Q: What does LAK ΔSCF on r²SCAN geometries give for a Zn atom (with a share of the trapped electrons; neighbours O at 1.92, 1.94 and 2.02 Å; nearest metal In at 2.64 Å; 1.94 Å from the defect) at an O vacancy holding one H (charge -1; as H on metal; the missing O was bonded to 1 In, 1 Ga and 1 Zn; nearest metals In at 1.5 Å, Ga at 1.7 Å, Zn at 1.9 Å, Zn at 3.4 Å and Zn at 3.4 Å) in amorphous InGaZnO4 with a low mass density of 5.24 g cm⁻³ (remark: not checked against measurements; a learned potential made the glass; metals trap two of the electrons, and in HSE06 such forms are almost never as stable as charge +1; without the cell's charged background, about 0.2 eV higher per unit of positive charge)?
A: The EB(Zn 2p) − ⟨EB(Zn 2p, defect-free film)⟩ is -0.26 eV.